First-principles data

| crystal | case | method | remark | result |
|---|---|---|---|---|
| Ge:Mn (Fd-3m, [Mn] = 6.8×10²⁰ cm⁻³, 1.56% of Ge sites) | periodic dopants in the neutral charge state, undoped r2SCAN lattice vectors, spin-orbit effects omitted, bottom of the conduction band taken at L | HSE06 on r²SCAN geometries | not checked against measurements; its carriers are neither clearly free nor bound | host-core-aligned shift of the conduction band minimum (CBM) with doping 0.077 eV; CBM spectral weight 90 %; fraction of the conduction band edge state on manganese 0.5 % |
| Cd-doped BP (F-43m, 6.25% of B sites substituted, 2.7×10²¹ cm⁻³) | regularly spaced neutral dopants, constrained to the pristine r2SCAN cell, no SO coupling | TASK on r²SCAN geometries | not checked against measurements; its carriers are neither clearly free nor bound | host-core-aligned shift of the conduction band minimum (CBM) with doping 0.213 eV; CBM spectral weight 89 %; fraction of the conduction band edge state on cadmium 5.7 % |
| Cd-doped BAs (F-43m, 5.7×10²⁰ cm⁻³, 1.56% of B sites substituted) | regularly spaced neutral dopants, constrained to the pristine r2SCAN cell, no SO coupling | TASK on r²SCAN geometries | not checked against measurements; its carriers are neither clearly free nor bound | host-core-aligned shift of the conduction band minimum (CBM) with doping 0.035 eV; CBM spectral weight 97 %; fraction of the conduction band edge state on cadmium 0.8 % |
| Zn-substituted cubic BN (F-43m) ([Zn] = 1.3×10²¹ cm⁻³, 1.56% of B sites) | periodic neutral impurities, r2SCAN lattice of the undoped host, spin-orbit coupling neglected | TASK on r²SCAN geometries | not checked against measurements; its carriers are neither clearly free nor bound | host-core-aligned shift of the conduction band minimum (CBM) with doping 0.063 eV; CBM spectral weight 98 %; fraction of the conduction band edge state on zinc 2.3 %; conduction band edge spin splitting (minority minus majority) 0.003 eV |